{"formula": "a free-standing (011) film of 12 cation layers cut from polar orthorhombic (Pca21) HfO2", "case": "polar axis c, bare", "xc": "one-shot HSE06 on r2SCAN+rVV10 orbitals and geometries", "remark": "this method missed its lab check; it may have no barrier to the lower form; only metastable; the k-mesh can miss a band edge", "bulk-based ionization potential (IP) of the positive polar face [eV]": 5.95, "ionisation potential from the bulk valence band maximum at the negatively polarised face [eV]": 8.98}
{"formula": "isolated slab with 8 metal-atom layers built from bulk non-polar Pbcn ZrO2 in the (001) orientation", "case": "indexed on a 5.0 × 5.6 × 5.2 Å cell, bare", "xc": "one-shot HSE06 on r2SCAN+rVV10 orbitals and geometries", "remark": "not checked against measurements; the Pbcn crystal isn't quite a minimum; the film left that phase as it relaxed, and what it became depends on the search; the k-mesh can miss a band edge", "two-surface average ionization energy (IE) [eV]": 8.41, "mean of the top- and bottom-surface EAs [eV]": 3.27, "calculated Eg (counting any surface states) [eV]": 5.14}